Te-site Se in Co2AuTe4 (space group I41/amd, #141) (1 out of 16) was studied in r2SCAN+SOC, where its density of states within about 0.4 eV of the Fermi energy equals 0.332 states/eV per atom.
RuSn4(1 1 0) surface (space group Ccce, #68) (slab thickness = 11.0 Å) was studied in r2SCAN, where its density of states within about 0.2 eV of the Fermi energy equals 0.484 states/eV per atom.
Within HSE06, the (11-20) surface of potassium hexafluoroplatinate(V) (space group R-3m, #166) (slab thickness = 11.4 Å) is found to have an E_vac − E_F of 9.33 eV.
A 2D form of vanadium(V) oxide (space group C2/m, #12) (1L nanosheet) was studied in rVV10, where its heat of formation equals -2.36 eV atom⁻¹.
The (11-20) surface of HfZr2NbN4 (space group R-3m) (4.8 Å film) was studied in PET-OMat-S (machine-learned potential), where its surface energy σ equals 2.31 J m⁻².
Within r2SCAN, a neutral Al vacancy (next to 12 Al) in NiAl7 (space group Fm-3m, #225) (periodic cell with 64 atoms) (remark: doubtful) is found to have a density of states within about 0.4 eV of the Fermi energy of 0.438 states/eV per atom.
Within r2SCAN, Co substituting for Ni (site 2 of 3) in Ni8In2Bi (space group P4/mmm) (1 in 32) is found to have a density of states within about 0.4 eV of the Fermi energy of 0.746 states/eV per atom, a spin polarisation near the Fermi level of -24.58 % and a total magnetization of the cell of 5.039 Bohr magnetons.
Pb-site Al in alpha-lead dioxide (1 out of 8) was studied in r2SCAN, where its total magnetization of the cell equals 1.074 Bohr magnetons and its maximum local spin moment equals 0.477 Bohr magnetons.
Within PBEsol, VIr3(0001) surface (space group P63/mmc, #194) (slab thickness = 4.3 Å) is found to have an E_vac − E_F of 5.11 eV.
Within optPBE-vdW, PrLiIn5 (space group P4/mmm) is found to have a magnetization M of 0.35 Bohr magnetons per atom.
The (11-20) surface of CrMoCN (space group P-3m1) (6.9 Å film) was studied in r2SCAN (remark: doubtful), where its density of states within about 0.2 eV of the Fermi energy equals 0.403 states/eV per atom and its spin polarisation near the Fermi level equals 17.54 %.
Co2AgAl4 (space group R3m, #160) was studied in WC, where its magnetization M equals 0.20 Bohr magnetons per atom.
The (010) surface of Rh2Pd13 (space group P-1) (11.6 Å film) was studied in PBEsol, where its theoretical bandgap equals 0.00 eV.
Ba2SrAg3O6 (space group C2/m, #12) was studied in PBEsol (remark: doubtful: it relaxed to a cell whose proportions differ from the given one's by over 8%), where its density of states within about 0.4 eV of the Fermi energy equals 0.193 states/eV per atom, its arithmetic mean of the Voigt and Reuss shear moduli equals 50.93 GPa, its Young's modulus E in the Hill approximation equals 130.4 GPa, its highest Gamma-point phonon wavenumber of the calculated cell equals 511.8 1/cm, its excess enthalpy over a mechanical mixture of P4/mmm SrAgO2 and P4/mmm BaAgO2 equals 4.857 meV/atom and its ν_H equals 0.280.
CdScBi (space group P4/nmm) was studied in BEEF-vdW, where its density of states within about 0.4 eV of the Fermi energy equals 0.535 states/eV per atom.
Mg8Ga (space group I4/mmm) was studied in LDA (remark: doubtful: it includes the strain energy of another functional's geometry), where its heat of formation equals -0.03 eV atom⁻¹.
Ti2CuH2 (space group I4/mmm, #139) was studied in r2SCAN+rVV10, where its atomic volume equals 9.9 Å³ per atom.
Within PET-MAD-S 1.6 (machine-learned potential), ZrTa2NbN4 (space group P4mm) (remark: without LO-TO splitting) is found to have a highest optical phonon frequency at Γ of 565 1/cm.
Within HSE06, LaY6LuSi8 (space group Cm, #8) is found to have a heat of formation of -0.88 eV atom⁻¹.
Ga-site Zn in Ta5GaSi2 (space group Fmmm, #69) (1 out of 4) was studied in HSE06 (remark: doubtful: it includes the strain energy of another functional's geometry), where its energy of substitution equals 1.02 eV.
Cu2CrSnS4 (space group P-42m) was studied in MACE-MPA-0 (machine-learned potential), where its atomic volume equals 20.7 Å³ per atom.
BaMgInGa3 (space group P3m1, #156) was studied in HSE06, where its theoretical bandgap equals 0.00 eV.
Within LDA, Ag7PdAl (space group Imm2, #44) is found to have a theoretical bandgap of 0.00 eV.
Within r2SCAN, a neutral Hf vacancy in Hf3CrAl3Ge2 (space group P31m, #157) (periodic cell with 27 atoms) is found to have a density of states within about 0.4 eV of the Fermi energy of 0.403 states/eV per atom, a spin polarisation near the Fermi level of -29.27 %, a total magnetization of the cell of 4.344 Bohr magnetons and a maximum local spin moment of 2.649 Bohr magnetons.
The (10-10) surface of Rb2LiCrBr6 (space group P-3m1) (18.9 Å film) was studied in MS1, where its magnetization M equals 0.30 Bohr magnetons per atom.
Na substituting for Mg (site 1 of 2) in CsMgH3 (space group R-3m) (8.33% Na) was studied in mBJ (remark: doubtful), where its total magnetization of the cell equals 1 Bohr magnetons.
MnVCrWO8 (space group Cmm2) was studied in PBEsol, where its magnetization M equals 0.66 Bohr magnetons per atom.
Ti4CoZn3 (space group P4/mmm, #123) was studied in PBEsol+SOC, where its density of states within about 0.2 eV of the Fermi energy equals 0.749 states/eV per atom.
Al substituting for Ni (12-fold site) in Ti5Ni7 (space group P-3m1) (1 in 21) was studied in PET-OMat-S (machine-learned potential), where its energy of substitution equals -0.34 eV.
Within HISS, Ca2FeO3Br (space group P4/nmm, #129) (remark: not the ground state) is found to have a maximum local spin moment of 4.090 Bohr magnetons.
Within LDA, NaLi4NBr2(11-20) surface (space group R-3m, #166) (slab thickness = 7.6 Å) is found to have an EA of 2.58 eV.
La2ScZn (space group P4mm) was studied in PBEsol, where its elastic stiffness c13 equals 28.85 GPa, its elastic stiffness c33 equals 45.95 GPa, its elastic stiffness c44 equals 34.55 GPa, its ν_H equals 0.218, its polycrystalline longitudinal elastic wave velocity v_l equals 3.458 km/s and its polycrystalline shear wave velocity equals 2.076 km/s.